Computed values

[DFT-LDA] (100) FeCoNi surface (Imm2), 6.0 Å thick (remark: doubtful): net magnetic moment = 1.65 μB per atom